First-principles data

Task: estimate the r²SCAN+rVV10 result for initially bare Cu(110), after adsorbing 1.4 Br per nm² (0.72 nm² cell) (remark: this method missed its lab check on level shifts).
Answer: work function (WF) 4.96 eV and ΔΦ relative to the unmodified surface 0.42 eV

Q: What does rev-vdW-DF2 give for a layer of adsorbed C2H5C5H4 on a Co(0001) slab (1.33 nm² cell) (remark: at best metastable in rev-vdW-DF2; a forced packing, past saturation)?
A: The work function of the adsorbate-covered surface at 4.5 per nm² is 3.80 eV and the layer-averaged Bader charge of the adsorbates at a surface density of 4.5 nm⁻² is -0.50 e.

Q: What does r²SCAN+rVV10 give for the clean RuAl(110) surface after uptake of 12.0 Br atoms/nm² (1.00 nm² cell) (remark: a rebuilt layer, which a real surface needn't reach; r2SCAN+rVV10's magnetism here may be an artefact; this method missed its lab check on level shifts)?
A: The work function (WF) is 6.41 eV and the ΔΦ relative to the unmodified surface is 1.58 eV.

Task: estimate the rev-vdW-DF2 result for an adlayer of atomic I on Mo/N-terminated β-Mo2N(001) (1.08 nm² cell).
Answer: work function of the adsorbate-covered surface at 6.5 per nm² 4.62 eV and layer-averaged Bader charge of the adsorbates at a surface density of 6.5 nm⁻² -0.35 e

Task: estimate the rev-vdW-DF2//r²SCAN+rVV10 result for the Pd(111) surface carrying 1.3 adsorbed hydrogen atoms per nm², with no termination before adsorption (0.79 nm² cell) (remark: its electronic state is in doubt; r2SCAN+rVV10 missed its lab check on level shifts; r2SCAN+rVV10's magnetism here may be an artefact).
Answer: work function (WF) 5.52 eV and ΔΦ relative to the unmodified surface 0.02 eV

Task: estimate the r²SCAN+rVV10 result for pseudomorphic Pt on monolayer MoS2 (2 monolayers).
Answer: work function (WF) 5.73 eV, shortest interfacial bond length to substrate S 2.26 Å, average Bader charge of the first-layer atoms 0.08 e, magnitude of the Hirshfeld spin population N↑ − N↓ per atom in the top layer 0.54 μ_B and d-band center of the topmost atomic layer (EF = 0) -1.80 eV

Q: What does r2SCAN give for an unsupported 0.71-nm-thick nanosheet with (111) faces, made of Au (Fm-3m) (3 atomic layers) (remark: this method missed its lab check on elements' work functions)?
A: The WF is 5.27 eV.

Q: What does RPBE//r²SCAN+rVV10 give for the Ag(111) surface carrying 4.6 adsorbed chlorine atoms per nm², with no termination before adsorption (0.86 nm² cell) (remark: r2SCAN+rVV10 missed its lab check on level shifts)?
A: The work function (WF) is 5.58 eV and the ΔΦ relative to the unmodified surface is 1.32 eV.